Computed values

A Zn atom (bonded to 4 O; to 5 O without the defect; 1.74 Å from the defect) at an O vacancy (charge 0; the missing O was bonded to 1 In, 1 Ga and 1 Zn; nearest metals Ga at 1.5 Å, Zn at 1.7 Å, In at 2.1 Å, Ga at 2.8 Å and Ga at 3.3 Å) in low-density non-crystalline InGaZnO₄ (mass density 5.53 g/cm³) was studied in r2SCAN (remark: such values missed their lab check; a learned potential made the glass), where its zinc-67 quadrupolar coupling C_Q equals 13.3 MHz and its electric-field-gradient (EFG) asymmetry η equals 0.28.